Calculated properties

crystal, symmetry, system, method, remark, result
AgCu2PTe4, Ama2, -, DFT (r2SCAN), -, formation energy 0.03 eV/atom
AlPb2NbO6, Amm2, -, DFT (r2SCAN), -, mean atomic volume 12.3 Å³ per atom
BaNiF6, R-3m, (0001) plane strained biaxially by +3%, hybrid DFT (HSE06), -, computed band gap 4.04 eV
YCrFeCoC, Pmmm, -, PET-OMat-S (machine-learned potential), -, formation energy 0.02 eV/atom
ordered ScSe0.2S0.8, Immm, -, DFT (r2SCAN), -, density of states within about 0.2 eV of the Fermi energy 0.545 states/eV per atom; Hill-averaged shear modulus GH 56.39 GPa; Young's modulus (Voigt–Reuss–Hill average) 142.9 GPa; Poisson's ratio (Voigt–Reuss–Hill average) 0.267; aggregate compressional wave velocity VP 6.707 km/s; aggregate shear-wave velocity VS 3.783 km/s
NbF4, I4/mmm, (001) plane strained biaxially by +3%, vdW-DF3-opt1, -, density of states within about 0.2 eV of the Fermi energy 0.582 states/eV per atom; ΔE vs. the undeformed cell 19.79 meV per atom; avg. in-plane stress (+ = tension) 7.819 GPa
tetragonal SrHfO3, I4/mcm, -, DFT (r2SCAN), -, conduction-band effective mass 0.61 m₀
TiTe3, P21/m, -, r2SCAN+D3(BJ), -, formation energy -0.58 eV/atom
Ba2HgMoO6, Fm-3m, -, vdW-DF3-opt1, -, conduction-band effective mass 2.90 m₀
SrHgSn2, Cmcm, -, SCAN, doubtful: it includes the strain energy of another functional's geometry, formation energy -0.46 eV/atom
CuPtCo2O4, P2/c, at 2 GPa, DFT-PBEsol, -, mean atomic volume 9.8 Å³ per atom
YAgSSe, P21, at 6 GPa, DFT (r2SCAN), -, mean atomic volume 21.4 Å³ per atom